First-principles data

When Sc3LaSi3 (P-1, no. 2) is calculated with r2SCAN, the ΔH_f is -0.8 eV atom⁻¹.

We ran r2SCAN+U on ReCrNa2O6 (P21/c, no. 14) and found that its atomic volume is 11 Å³/atom.